Cu₂O₄Si [I-42d] (ε_biax = +1.6% in the (001) plane, all other strains zero) was studied in MS-B86bl, where its calculated VBM–CBM gap equals 0.00 eV. Within DFT (PBEsol), CuO₄Sr₂ [I4/mmm] (remark: without LO-TO splitting) is found to have a maximum zone-center phonon frequency (no LO-TO splitting) of 561 cm⁻¹. GeK₂SnTe₄ [Fmm2] was studied in hybrid DFT (HSE06) (remark: without LO-TO splitting), where its maximum zone-center phonon frequency (no LO-TO splitting) equals 235 cm⁻¹. Within AM05, Mg6IrAg2 [P-3m1] is found to have a density of states N(E) averaged over approximately E_F ± 0.2 eV of 0.373 states/eV per atom. AsCu₃Se₂Te₂ [C2] (+2% uniaxial strain parallel to [001]) was studied in DFT (r2SCAN), where its density of states N(E) averaged over approximately E_F ± 0.2 eV equals 0.301 states/eV per atom, its strain energy equals 1.279 meV atom⁻¹ and its uniaxial tensile stress (negative in compression) equals 0.874 GPa. Mg3STe2 [P-3m1] was studied in DFT (r2SCAN), where its electron band mass equals 0.27 m₀. Within r2SCAN+rVV10, Y2Co2In [Immm] is found to have a density of states N(E) averaged over approximately E_F ± 0.2 eV of 0.743 states/eV per atom, a spin polarisation near the Fermi level of -43.44 % and a largest atomic spin magnetic moment of 1.589 Bohr magnetons. AlFeO3 [Amm2] was studied in DFT (r2SCAN) (remark: not the ground state; doubtful), where its frequency of the lowest Γ-point optical mode (negative values denote imaginary frequencies) equals 218.0 cm⁻¹. Pt₂Ta [Cmcm] was studied in optPBE-vdW, where its density of states N(E) averaged over approximately E_F ± 0.2 eV equals 0.410 states/eV per atom. Within DFT (PBEsol), rhombohedral BaO₃Ti (pressurized to 5 GPa) is found to have a c11 of 320.1 GPa, a c12 of 105.6 GPa, a c13 of 74.47 GPa, a c33 of 315.5 GPa and a c44 of 66.79 GPa. BrI₃O₂Sr₄ [Cm] was studied in DFT (r2SCAN), where its frequency of the highest optical mode at Γ in the computed cell equals 456.3 cm⁻¹ and its formation energy referenced to the Ibam phases of Sr₂OI₂ and Sr₂OBr₂ equals 7.384 meV atom⁻¹. Ca₅O₆Sr [C2/m] (-1.5% isotropic strain within the (001) plane) was studied in QSGW, where its calculated minimum vertical band gap equals 7.529 eV. Within rVV10, AsAuSe [Cm] (in the AuAsTe lattice) (remark: without LO-TO splitting) is found to have a maximum zone-center phonon frequency (no LO-TO splitting) of 217 cm⁻¹. Within hybrid DFT (HSE06), CFeY [P4/nmm] is found to have a density of states N(E) averaged over approximately E_F ± 0.4 eV of 0.422 states/eV per atom. Y2B [R-3m] was studied in DFT (PBEsol), where its density of states N(E) averaged over approximately E_F ± 0.2 eV equals 1.764 states/eV per atom and its mean magnitude of the group velocity on the Fermi surface equals 1.792 10⁵ m/s. AlB4P5 [R3m] was studied in WC (remark: doubtful: it includes the strain energy of another functional's geometry), where its E_form equals -0.30 eV per atom. Ni₃Rh₂ [Immm] (-1% isotropic strain within the (100) plane) was studied in DFT (PBEsol) (remark: without LO-TO splitting), where its maximum zone-center phonon frequency (no LO-TO splitting) equals 271 cm⁻¹. Within PET-OMAD-S (machine-learned potential), AsBr₂Ca₄P [P2/m] (remark: without LO-TO splitting) is found to have a maximum zone-center phonon frequency (no LO-TO splitting) of 269 cm⁻¹. HfN₄NbTi₂ [Cmmm] was studied in HISS (remark: doubtful: the k-mesh, or the interpolation on it, may be too coarse), where its density of states N(E) averaged over approximately E_F ± 0.2 eV equals 0.355 states/eV per atom. HfRhAu2 [P4/mmm] was studied in hybrid DFT (HSE06), where its Debye characteristic temperature from elastic data equals 228.8 K. ordered WSi₀.₅Ge₀.₅ [Cmmm] was studied in DFT (PBEsol), where its frequency of the lowest Γ-point optical mode (negative values denote imaginary frequencies) equals -146.6 cm⁻¹. Within DFT (PBEsol), GaB3N4 [Cm] is found to have a static dielectric constant of 8.9. S₈SnTiV₂ [P2/m] was studied in PBEsol+SOC, where its net spin moment equals 0.15 Bohr magnetons per atom. Within PBEsol+D3(BJ), BeS [P-3m1] (-1% isotropic strain within the (0001) plane) is found to have a mean atomic volume of 14.4 Å^3/atom.